First-principles data

compound	symmetry	functional	result
SrLuCuSe2S	Cmcm	DFT-r2SCAN	E_hull 0.0 meV/atom; cohesive energy (E_coh) 4.82 eV/atom; crystal density 6.33 g/cm3
cubic AsZn23Zr6	Fm-3m	DFT-r2SCAN	D(E_F) 0.40 per eV per atom
monoclinic Br2Cl6CrSn3	C2/m	r2SCAN+U+rVV10	CBM effective mass 1.60 m_e
monoclinic Ag3Cl7Tc	Cm	r2SCAN+rVV10	CBM effective mass 6.50 m_e